- MnCs3Br5 (I4/mcm, No. 140): r2SCAN+U+rVV10 slope of ω(P) for the highest-energy phonon 5.8 cm-1/GPa, −∂ln ν/∂ln V for the topmost phonon mode 0.34, minimum of −∂ln ωi/∂ln V over modes with ωi ≥ 50 cm-1 0.31, bulk modulus 14 GPa
- ScMn3Ba4O12 (R-3m, No. 166): r2SCAN+U Ba-projected mean phonon frequency 99 cm⁻¹, Mn-projected mean phonon frequency 317 cm⁻¹, Sc-projected mean phonon frequency 240 cm⁻¹, O-projected mean phonon frequency 392 cm⁻¹